Calculated properties

With r²SCAN, we obtain for hexagonal NiSe (No. 194) (treated as non-magnetic) a shear modulus of 23 GPa and a Young's modulus of 64 GPa.

With PBE, we obtain for W$_{2}$PrB$_{6}$ (No. 71) a shear modulus of 165 GPa and a Young's modulus of 404 GPa.

Calculations on Mg$_{5}$Tb (No. 191) (treated as non-magnetic) with PBE yield a shear modulus of 19 GPa and a Young's modulus of 50 GPa.

Calculations on NiEuO$_{3}$ (No. 62) with PBE yield a shear modulus of 55 GPa and a Young's modulus of 147 GPa.